DFT results

α-cristobalite SiO2(101) surface with 4.9 single silanol groups per nm², C atom (in C5H5Ni; bonded to H, 2 C and Ni; one of 5 alike) of the adsorbed product of the step O-H* + NiCp2 → O-Ni(C5H5)* + CpH, adsorbed at an areal density of 0.61/nm² by HSE06 ΔSCF on r2SCAN+rVV10 geometries (remark: not checked against measurements; the product may have lower forms) => ΔBE(C 1s) vs. gas-phase CH4 (reference C bonded to 4 H) -0.21 eV